Q: What does PBEsol+DMFT give for a lead-for-chromium substitution in Zn2CrAl3O8 (R-3m) (on 1 of 4 sublattice sites)?
A: The largest local d moment surviving at long times in the paramagnet is 2.946 μB and the instantaneous d-shell moment (maximum over sites) is 3.082 μB.